Simulation summary

DFT (r2SCAN) predicts that a Ga atom (bonded to 4 O; 3.09 Å from the defect) at interstitial H (charge -1; as H on metal; nearest metals In at 1.8 Å, Ga at 2.1 Å, Ga at 3.1 Å, Ga at 3.4 Å and Ga at 3.7 Å) in amorphous indium gallium oxide with an atomic In:Ga ratio of 1:2 (remark: not checked against measurements; a learned potential made the glass; usually not the lowest form at this charge; without the cell's charged background, about 0.2 eV higher per unit of positive charge; with the core hole its sign may differ) has an initial-state contribution to the Ga 1s binding energy shift from the average over Ga atoms in the defect-free film of -0.05 eV and an initial-state Ga 1s core-level shift (CLS) from the same atom's binding energy in the pristine structure of -0.12 eV. RPBE//rev-vdW-DF2 gives the Al[N(CH3)2]3F adsorbate on the Al-terminated RuAl(100) slab (remark: the same calculation in rev-vdW-DF2 missed its lab check) a ΔE_form, energy zero set by solid Al and CH4, NH3, HF and H2 gases of 3.51 eV. PBEsol + defect scattering theory gives Ni5Al3 (#65) (with b the longer of the a and b axes) (remark: not checked against measurements) a ρ0 per at.% excess Ni (dilute limit, Ni_Al antisite, Wyckoff position 2b) of 11.2 μΩ cm and a ρ0 per at.% excess Al (dilute limit, Al_Ni antisite, Wyckoff position 2a) of 22.1 μΩ cm. unimolecular rate theory on CCSD(T)//PBE0-D3(BJ) predicts that gaseous cyclo[C(CH3)(SiCl3)CHCHCHCH] (partial pressure 10 Pa in 100 Pa of N2) (remark: the same calculation in ωB97M-V missed its lab check on main-group rates; faster routes may be missing) has a log₁₀ k_uni,tot (s⁻¹), upper bound for one-step decomposition at T = 100 °C of -22.0, a log₁₀ k_uni,tot (s⁻¹), upper bound for one-step decomposition at T = 200 °C of -13.0, a log₁₀ k_uni,tot (s⁻¹), upper bound for one-step decomposition at T = 300 °C of -7.2, a log₁₀ k_uni,tot (s⁻¹), upper bound for one-step decomposition at T = 400 °C of -3.1 and a temperature for an upper-limit total one-step unimolecular decomposition rate of 0.01 s⁻¹ of 435 °C. hybrid DFT (HSE06) predicts that Ge on Ga's site next to a vacancy of Ga in beta-Ga2O3 (C2/m) (in its lowest form at each charge) (remark: not checked against measurements) has a relaxation volume in charge state 0 of -6.1 Å^3. r²SCAN ΔSCF predicts that an O atom (neighbours Ga at 1.85 Å (which has 4 O), Ga at 1.91 Å (5 O), Ga at 1.92 Å (4 O)) in low-density amorphous structure of InGaZnO4 at 5.24 grams per cubic centimetre (non-defective cell, melt-quench realization 2) (remark: not checked against measurements; a learned potential made the glass) has an oxygen 1s core-level binding energy minus its mean value in the film without defects of 0.70 eV. r²SCAN+rVV10//rev-vdW-DF2 gives the breakup of surface-bound SiFI3 into surface-bound SiI3 and F fragments on (021)-oriented, Si-terminated C49 TiSi2 (crystal axes chosen so that a < c < b) (remark: the same calculation in rev-vdW-DF2 missed its lab check; the path may rise further; only an estimate, as no saddle converged) an activation barrier relative to the adsorbed reactant of 0.14 eV and an apparent activation energy relative to the gas-phase reactant of -0.44 eV. DFT-PBEsol gives carbon at the coincidence-lattice interface between Ir(111) and the N-terminated (000-1) face of wurtzite-structure AlN (0.77 nm² of interface per solute atom, surface cell ratio 4:3, relative rotation 30°, residual AlN strain 1% / 1%) (remark: the same calculation in r2SCAN missed its lab check; an idealized interface, with no sites tried inside the AlN) a Rice-Wang change in cleavage work per impurity atom (negative when embrittling), impurity left on the Ir side of the cleaved interface of -1.80 eV. DD-PBE0 on HSE06 geometries gives Al on Si's site next to a vacancy of Si in diamond cubic Si (Fd-3m) (charge 0, spin 1/2, about C2h symmetry, nucleus: Si with 3 Si at 2.35 to 2.40 Å and 1 Al at 2.78 Å, 3.69 Å from the atom with the most spin, mean of 4 alike) (remark: sensitive to the k-mesh; rough, as it's sensitive to the k-mesh; the isotropic part lacks core polarization) a ²⁹Si Fermi contact term of -38.6 MHz and an anisotropic HF interaction constant b for ²⁹Si (defined by A∥ = a + 2b) of -5.72 MHz. PBEsol + Boltzmann transport with a constant relaxation time gives LaRu3B2 (P6/mmm) (r2SCAN structure) (remark: the same calculation in r2SCAN missed its lab check on Hall coefficients for a constant mean free path) a normal Hall coefficient at 295 K (low field along a, negative for n-type conduction) of 1.44 ×10⁻¹⁰ m³/C, a 295 K low-field ordinary Hall coefficient (B along c, electrons negative, holes positive) of 0.559 ×10⁻¹⁰ m³/C and an orientationally averaged weak-field ordinary Hall coefficient at 295 K of 1.15 ×10⁻¹⁰ m³/C. optB88-vdW//r²SCAN+rVV10 gives the reaction MoCl5 → MoCl4* + Cl* at a full inhibitor layer of (dimethylamino)trimethylsilane (bound by SiMe3(NMe2) → SiC5H14N* + ½ H2; 1.8 per nm²) on bare Pt(111) (1.67 nm² cell) (remark: not checked against measurements; its electronic state is in doubt; the inhibitors move aside, over an unknown barrier) a reaction energy with the products still adsorbed, referenced to the separated reactants of -1.69 eV. one-shot HSE06 on r²SCAN+rVV10 orbitals and geometries predicts that a t-Hf0.5Zr0.5O2 (110) slab in vacuum (P42/nmc, 6 cation layers) (alternating Hf/Zr planes, NH replacing O at a coverage of 2 per 26 Å² per side, indexed to a 3.6 × 3.6 × 5.2 Å cell) (remark: not checked against measurements; it may have no barrier to the lower form; only metastable) has a surface formation energy (mean of both faces, relative to the crystal and free NH3 and H2O at 0 K) of 2.8 J m⁻², a relative energy ΔE with the bulk m-phase (P21/c) and isolated NH3 and H2O at 0 K as reference states of 887.0 meV per cation and a substitution energy relative to the clean slab, per O replaced by NH, with NH3 as reactant and H2O as by-product (negative if exothermic) of 0.800 eV. rev-vdW-DF2//r²SCAN+rVV10 gives the reaction NH3(g) → N(surface) + 3/2 H2(g) on NiAl(110) surface carrying 1.1 adsorbed nitrogen atoms per nm², with no adsorbates beforehand (lateral cell area of 0.92 nm²) (remark: r2SCAN+rVV10 missed its lab check) a mean differential reaction energy over the range from zero to this coverage of 0.47 eV. transition-state theory on rev-vdW-DF2//r²SCAN+rVV10 predicts that the reaction Ti(NMe2)4 → Ti(NMe2)3* + NMe2* (dissociative adsorption) on clean ruthenium (0001) surface (1.01 nm² slab cell) (remark: r2SCAN+rVV10 missed its lab check on barriers) has a log10 of the rate coefficient in s⁻¹ for crossing the barrier out of the adsorbed state at 100 °C of 3.1, a log10 of the rate coefficient in s⁻¹ for crossing the barrier out of the adsorbed state at 200 °C of 5.2, a log10 of the rate coefficient in s⁻¹ for crossing the barrier out of the adsorbed state at 300 °C of 6.7 and a log10 of the rate coefficient in s⁻¹ for crossing the barrier out of the adsorbed state at 400 °C of 7.6. scalar-relativistic LDA predicts that an isolated pair of neutral Cl and Rh atoms (lowest electronic state found, relative to the separate atoms) (remark: not checked against measurements) has a potential energy of interaction with the atoms 2 Å apart of -4.390 eV. transition-state theory on r²SCAN+rVV10 gives the reaction N-H* + SiMe3(NMe2) → N-SiMe3* + HNMe2 (SiMe3(NMe2) = (dimethylamino)trimethylsilane) on (0001) face of beta-Si3N4 carrying 6.0 silicon-hydrogen bonds and 6.0 NH groups per square nanometre (surface cell area 1.50 nm², p = 10 Pa) (remark: this method missed its lab check on sticking probabilities) a log10(A / s⁻¹) for the reaction from the adsorbed state at 250 °C of 8.7 and a decadic logarithm of the rate coefficient in s⁻¹ for reaction out of the adsorbed state at 250 °C of -12.0. rev-vdW-DF2 gives the surface reaction NH2* + O* ⟶ NH* + OH* on the Mo(110) slab (remark: not checked against measurements) a ΔE_rxn (species adsorbed separately) of 0.20 eV. ωB97X-D3(BJ) predicts that gaseous Si(CH3)3(CH2SiH2CH2SiH2OCH3) has an electric dipole moment of 1.32 D. HSE06 (partly with r²SCAN force constants) + T-matrix and Boltzmann transport gives Li_Al in wurtzite aluminium nitride (defect charge -2, conc. 1E20 cm-3, w/o free-carrier scattering, directional avg.) (remark: the same calculation in r2SCAN missed its lab check on dopants that give free carriers; the defect's scattering is probably a little low) a κ_lat at 300 K with boundary scattering (L = 20 nm) of 30.7 W/m-K, a κ_lat at 300 K with boundary scattering (L = 100 nm) of 71.1 W/m-K and a κ_lat at 300 K with boundary scattering (L = 1000 nm) of 138 W/m-K. RPBE//r²SCAN+rVV10 predicts that the reaction O-H* + BCl3 → O-BCl2* + HCl (first ligand exchange) on m-ZrO2(-111) surface hydroxylated with 4.5 bridge-bonded OH per nm² (1.33 nm² slab cell) (remark: not checked against measurements; other bonds change too) has an energy of the separated products relative to the separated reactants of -1.38 eV, an energy change from separated reactants to products still adsorbed on the surface of -1.56 eV and an E_des of the gaseous product of 0.18 eV. r²SCAN-D4/SMD//B3LYP-D4 with no outer waters gives the aqueous conversion of [VF4(H2O)2]⁻ (octahedral, triplet) to [VF4(H2O)]⁻ (trigonal bipyramidal, triplet) (mass-balanced with liquid-phase water) (remark: not checked against measurements) a standard Gibbs energy change (ΔG°, 25 °C) of 8.9 kJ/mol. RPBE//rev-vdW-DF2 gives Mo(CO) surface species on an MoSi2(112) slab (tetragonal, Si-terminated) (remark: the same calculation in rev-vdW-DF2 missed its lab check) an energy of formation from Mo(s), CH4(g), H2O(g) and H2(g) of 1.55 eV. DFT (r2SCAN) predicts that HfOsP (#189) has a cell parameter a of 6.383 Å and a lattice parameter c of 3.834 Å. Experimentally, it has a = 6.417, c = 3.792 Å (ordered Fe2P type). DD-RSH-CAM predicts that O_i in alpha-aluminium trifluoride (remark: a lower state may be missing; the carriers may be the host's own; a charge may not be stable; this method missed its lab check) has a highest stable defect charge state of 2 e. PBEsol on r²SCAN geometries predicts that barium interstitial in amorphous InGaZnO4 (net charge +2, Fermi energy at midgap, cell average over ground-state sites) (remark: not checked against measurements; a learned potential made the glass) has a solution energy referenced to bulk Ba of -5.69 eV and a formation energy with μ_Ba set to the energy of an isolated Ba atom of -7.80 eV. ωB97M-V//ωB97X-D3(BJ) predicts that the gas-phase dissociation i-C3F7I⁺ → CF3CFI + CF3⁺ (parent molecule: heptafluoro-2-iodopropane) (remark: not checked against measurements) has a dissociation energy (T = 0 K) of 2.54 eV. DFT (LDA) gives wurtzite AlN with Ca on 16.7% of the cation sites and Zr on 16.7% of the cation sites (stress-free, one quasi-random Al32Ca8Zr8N48 cell) (remark: the same calculation in HSE06 missed its lab check) a calculated bandgap energy (counting any defect levels) of 1.5 eV. PBE0-D3(BJ)//ωB97X-D3(BJ) gives the gas-phase dissociative electron attachment e⁻ + RuOBr3 → RuBr3 + O⁻ (remark: not checked against measurements) an Eth (thermochemical, 0 K) of 2.72 eV. DFT (r2SCAN) gives Na_Hf in monoclinic hafnium(IV) oxide (#14) (net magnetization 1 μB (q = -2), 0 μB (q = -3)) (remark: one charge is never the lowest (negative U); such barriers missed their lab check, and real ones can be far lower) an electron capture barrier Eb (classical, CCD, initial charge state q = -2) of 0.85 eV. optB88-vdW//rev-vdW-DF2 gives AlH/γ-TiAl(110) (Al-terminated) (remark: the same calculation in rev-vdW-DF2 missed its lab check) a reaction energy for formation from Al(s) and H2(g) of -0.54 eV. DFT (r2SCAN) gives B at the Σ3 (112)[1-10] symmetric tilt grain boundary in bcc W (one solute atom per 0.74 nm²) (remark: not checked against measurements) an interstitial free-surface segregation energy relative to bulk W, solute left where the cleavage places it (negative when bound) of -2.43 eV. DFT (r2SCAN) predicts that Sc-substituted wurtzite GaN (4.17% cation-site substitution) (0 GPa, Ga46Sc2N48 quasirandom supercell, single configuration) (remark: not checked against measurements) has a kt² of 1.8 %.